First-principles data

Crystal, Space group, System, Functional, Remark, Computed minimum vertical band gap [eV], measured
Pb2YBiO6, P4/mmm, on the lattice of Pb2ScBiO6, PBE, doubtful: the gap is so narrow that the bands may be crossed or inverted, 0.027, -
ordered Sc0.5Al0.5N, "R-3m, No. 166", -, PBE, -, 2.553, -
hexagonal La2O3, P-3m1, -, PBE+D3(BJ), -, 3.998, "La2O3 (C-form, Ia-3): optical gap 5.6 eV (film, onset of strong absorption, UV absorption edge)"
HfSiC2, "P63mc, No. 186", -, HSE06@PBE, -, 1.784, -
PbSi6C7, R3m, -, r²SCAN+rVV10, -, 1.097, -
defect chalcopyrite CdIn2Te4, "I-4, No. 82", "+1.6% uniaxial strain along [001], other dimensions held", HSE06, -, 1.541, unstrained CdIn2Te4 (I-4): smallest direct gap 1.25 eV
AlGaZnO4, "R3m, No. 160", "+3% uniaxial strain along [11-20], other dimensions held", PBE, -, 1.613, -
InGa2N3, "P63mc, No. 186", -1% biaxial strain in the (0001) plane, HSE06@PBE, -, 1.496, -
BiSbSTe2, "R3m, No. 160", +1% biaxial strain in the (0001) plane, LDA, -, 0.415, -
Mg3CdZn2Se6, "P3m1, No. 156", -, PBE, -, 1.337, -
YScBN3, "Imm2, No. 44", -, PBEsol0, -, 2.463, -
HfGeSi2O8, "I-4m2, No. 119", -, r2SCAN, -, 1.838, -